Computed values

| compound | space group | system | theory | remark | result |
|---|---|---|---|---|---|
| C10Br8N2 | P21/c, #14 | at 3 GPa | r²SCAN+D3(BJ) | doubtful | hole mass (harmonic mean over directions) 2.443 m_e |
| Ta3Cr2Mo4 | P-3m1, #164 | +0.75% uniaxial strain along [1-100] | SevenNet-l3i5 (machine-learned potential) | - | volume 15.8 Å³ per atom |
| Sn2VS3Te3 | P3m1 | - | PBEsol+SOC | - | net magnetic moment 0.15 μB per atom |
| AgHF2 | P63/mmc, #194 | +2.4% biaxial strain in the (0001) plane | HSE06 hybrid DFT | - | calculated band gap 3.73 eV |
| ZrAl5C4 | P3m1, #156 | - | rev-vdW-DF2 | - | density of states within about 0.2 eV of the Fermi level 0.310 states/eV per atom |
| Sr4Sb2S | I4/mmm | - | r2SCAN meta-GGA | - | mean electron effective mass 0.32 electron masses |
| In4GaSb5 | R-3m | - | DFT-LDA | - | density of states within about 0.2 eV of the Fermi level 0.600 states/eV per atom |
| Y2IrNi3 | R-3m | - | PET-OMat-S (machine-learned potential) | without LO-TO splitting | highest zone-center phonon frequency 255 cm⁻¹ |